We ran r²SCAN+D3 on Pb$_7$O$_4$(BO$_3$)Br$_3$ [C2/c, monoclinic] and found that its formation energy per atom is -1.5 eV per atom.
We ran revPBE on calcite-type gallium borate and found that its formation energy per atom is -1.9 eV per atom.
When monoclinic lithium metaborate is calculated with B3LYP, the formation energy per atom is -2.6 eV per atom. As measured, it has a formation enthalpy of -1032.2 kJ/mol (298.15 K).
We ran MS2 on Fe$_2$MnGa [Fm$\bar{3}$m, cubic] and found that its formation energy per atom is -0.2 eV per atom.
We ran MACE-MPA-0 (a learned potential that was trained on PBE), at its own relaxed structure and not DFT's on strontium hydroxide [Pnma, orthorhombic] and found that its formation energy per atom is -1.8 eV per atom. When it is measured, the formation enthalpy is -959.4 kJ/mol, or -1.989 eV/atom (298 K).
We ran r²SCAN+D4 on BaEu$_2$ZnO$_5$ [Pnma, orthorhombic] and found that its formation energy per atom is -2.8 eV per atom.
When SrFe2As2 [I4/mmm] is calculated with MS2, the formation energy per atom is -0.6 eV per atom.
We ran PET-MAD (a learned potential that was trained on r²SCAN), at its own relaxed structure and not DFT's on Heusler Ru2HfSn [Fm-3m] and found that its formation energy per atom is -0.7 eV per atom.
We ran vdW-DF-cx on NiCO3 [R-3c] and found that its formation energy per atom is -1.2 eV per atom. Experimentally, it has a formation enthalpy of -162.5 kcal/mol (298 K).
When mixed-valence perovskite CsAuI$_3$ is calculated with HSE06, corrected for spin-orbit coupling, the formation energy per atom is -0.8 eV per atom.
When B2 LaMg [Pm-3m] is calculated with DFT (r2SCAN), the formation energy per atom is -0.1 eV per atom. Measurements on it find a formation enthalpy of -4.3 kcal/mol (298 K).
We ran PET-OMATPES (a learned potential that was trained on r²SCAN), at its own relaxed structure and not DFT's on alpha-magnesium antimonide and found that its formation energy per atom is -0.5 eV per atom. As measured, it has a formation enthalpy of -0.6221 eV/atom.
When titanium trisulfide [P2$_1$/m, monoclinic] is calculated with HSE06+D3, the formation energy per atom is -1.2 eV per atom.
We ran DFT-PBE on Sn2P2S6 [Pc] and found that its formation energy per atom is -0.4 eV per atom.
When manganese germanium diphosphide chalcopyrite is calculated with rVV10, the formation energy per atom is -0.1 eV per atom.
We ran revPBE+D3 on tetragonal silver indium sulfide and found that its formation energy per atom is -0.4 eV per atom.